Calculations on *CH₃CHI → *CH₂CHI + *H over Ru(0001) with harmonic transition-state theory on rev-vdW-DF2 (remark: this method missed its lab check on barriers; a reactant or product has no intact minimum; further bonds break past the saddle) yield a log10 of the forward rate constant in s⁻¹ (200 °C) of 13.0, a log10 of the forward rate constant in s⁻¹ (300 °C) of 13.1 and a log10 of the forward rate constant in s⁻¹ (400 °C) of 13.1. Calculations on the surface step CHCHCHCHCCC* + O* → CCHCHCHCCC* + OH* on the (110) face of molybdenum with harmonic transition-state theory on rev-vdW-DF2 (remark: this method missed its lab check on barriers) yield a log10 of the forward rate constant in s⁻¹ (200 °C, per site at unit coverages) of -0.7, a log10 of the forward rate constant in s⁻¹ (300 °C, per site at unit coverages) of 1.7, a log10 of the forward rate constant in s⁻¹ (400 °C, per site at unit coverages) of 3.4 and a log10 of the backward rate constant in s⁻¹ (300 °C, per site at unit coverages) of 7.5.